Simulation summary

Ruddlesden-Popper Ba2ZrO4 (I4/mmm), (100) surface, 6.3 Å film by PET-OMAD-S (machine-learned potential) → surface energy 1.0 J m-2
trigonal IrCo₄Ni₃(112̄0) surface (P3m1), t_film = 6.3 Å by HSE06 (remark: doubtful: it includes the strain energy of another functional's geometry) → surface energy 2.0 J m-2
monoclinic ThPo₂Br₂(001) surface (C2/m), t_film = 13.5 Å by r2SCAN (remark: doubtful: it includes the strain energy of another functional's geometry) → surface energy 0.1 J m-2
Ta2W2VC5 (I4/mmm), (110) surface, 4.4 Å film by PBEsol → surface energy 1.7 J m-2
Y4AlCl5 (C2/m), (010) surface, 5.6 Å film by HSE06 (remark: doubtful: it includes the strain energy of another functional's geometry) → surface energy 0.7 J m-2
orthorhombic BaAg₂GeS₄(100) surface (I222), t_film = 10.0 Å by rSCAN (remark: doubtful: it includes the strain energy of another functional's geometry) → surface energy 0.4 J m-2
monoclinic Au₃CuIn(001) surface (P2₁/c), t_film = 4.2 Å by r²SCAN+SOC (remark: doubtful: it includes the strain energy of another functional's geometry) → surface energy 0.9 J m-2
Ni5Si (P-62m), (10-10) surface, 14.7 Å film by PBEsol → surface energy 2.7 J m-2
hexagonal Sc₂Co₃Al(101̄0) surface (P6₃/mmc), t_film = 13.0 Å by PBEsol → surface energy 2.3 J m-2
CaNiGa2 (Cmcm), (001) surface, 10.3 Å film by MACE-MPA-0 (machine-learned potential) → surface energy 1.1 J m-2
rhombohedral Au₄In₂Sb(101̄1) surface (R3̄m), t_film = 6.2 Å by PET-MAD-S 1.6 (machine-learned potential) → surface energy 0.6 J m-2
Ca3LaGe2 (Pmc21), (110) surface, 12.7 Å film by r²SCAN+D3(BJ)-ATM (remark: doubtful: it includes the strain energy of another functional's geometry) → surface energy 1.0 J m-2
hexagonal PtPd(112̄0) surface (P6̄m2), t_film = 6.8 Å by r²SCAN+SOC (remark: doubtful: it includes the strain energy of another functional's geometry) → surface energy 1.9 J m-2
tetragonal Mn₄RhCo₃(100) surface (I4/mmm), t_film = 10.1 Å by r²SCAN+rVV10 → surface energy 2.6 J m-2
orthorhombic Ca₂ZrO₄(010) surface (Pbam), t_film = 14.7 Å by r2SCAN → surface energy 1.3 J m-2
monoclinic Sc₂VC₂(010) surface (C2/c), t_film = 19.3 Å by AM05 (remark: doubtful: it includes the strain energy of another functional's geometry) → surface energy 2.3 J m-2
hexagonal Sc₃Ru₂NiSn₃(101̄0) surface (P6̄2m), t_film = 6.4 Å by PBEsol → surface energy 1.7 J m-2
Mg5HfAg4 (P4/mmm), (110) surface, 8.9 Å film by MS-PBEl (remark: doubtful: it includes the strain energy of another functional's geometry) → surface energy 1.0 J m-2
rhombohedral gallium(III) antimonide (GaSb) (R3̄m), (101̄1) surface plane, t_film = 11.1 Å by LDA (remark: doubtful: it includes the strain energy of another functional's geometry) → surface energy 1.0 J m-2
TiSiO4 (P-421m), (100) surface, 4.4 Å film by HSE06 → surface energy 0.7 J m-2
CsVSSe2 (P-1), (010) surface, 13.1 Å film by r²SCAN+rVV10 (remark: doubtful: it includes the strain energy of another functional's geometry) → surface energy 0.4 J m-2
monoclinic K₃Sb₂(110) surface (C2/c), t_film = 19.3 Å by vdW-DF3-opt2 (remark: doubtful: it includes the strain energy of another functional's geometry) → surface energy 0.3 J m-2
tetragonal Ti₅Ni₃(110) surface (P4/mmm), t_film = 8.4 Å by r²SCAN+rVV10 → surface energy 2.2 J m-2
hexagonal Hf₂Co₃Al(101̄0) surface (P6₃/mmc), t_film = 8.7 Å by r2SCAN (remark: doubtful: the cells may be in different spin or electronic states, so their differences needn't come from the stated change) → surface energy 2.5 J m-2
tetragonal Pb₅SSe₂Te₂(010) surface (I4mm), t_film = 9.3 Å by HSE06 → surface energy 0.2 J m-2
tetragonal zinc monoxide (ZnO) (I4/m), (110) surface plane, t_film = 17.4 Å by vdW-DF2 (remark: doubtful: it includes the strain energy of another functional's geometry) → surface energy 0.5 J m-2
monoclinic RhZn₂Ga(010) surface (P2₁/m), t_film = 8.3 Å by TM (remark: doubtful: it includes the strain energy of another functional's geometry) → surface energy 1.6 J m-2
tetragonal Be₃ZnO₄(100) surface (I4̄2m), t_film = 4.0 Å by r2SCAN → surface energy 3.1 J m-2
hexagonal Y₃Rh₂PdIn₃(101̄0) surface (P6̄2m), t_film = 12.9 Å by PET-MAD-S 1.6 (machine-learned potential) → surface energy 1.3 J m-2
CrB-type ScGa(100) surface, t_film = 15.8 Å by r2SCAN → surface energy 1.6 J m-2
Mn2FeAl3 (P4/mmm), (110) surface, 6.0 Å film by SevenNet-0 (machine-learned potential) → surface energy 1.7 J m-2
Fe3Pt2Ni (C2/m), (100) surface, 19.2 Å film by PBEsol → surface energy 1.8 J m-2